First-principles data

Calculations on a neutral Cr vacancy in Cr2GaC (R-3m) (28-atom cell) with r²SCAN (remark: doubtful) yield a mean density of states in a window of roughly ±0.4 eV centred on E_F of 0.593 states/eV per atom, a spin polarization P close to the Fermi level of 28.28 %, a total magnetization of the cell of 9.83 μB and a largest single-site spin moment (m_max) of 1.955 μB.

With WC, we obtain for Ni on the Al site in Al2 Y3 Zn1 (P4/mmm) (1 in 8) (remark: doubtful: it includes the strain energy of another functional's geometry) a substitutional energy of 0.7 eV.